Experiment gives Sb2Te3 (R-3m) a formation enthalpy of -56.5 kJ/mol (rhombohedral, 298 K). At the PBEsol level, Sb2Te3 (R-3m) shows a formation energy of -0.12 eV/atom.